Simulation summary

Crystal	Space group	Method	Shear modulus [GPa]	Tensile modulus [GPa]
CoGaAl	Pnma	DFT-r2SCAN	69	172
hexagonal BaPdSi	P-6m2	r2SCAN+rVV10	16	44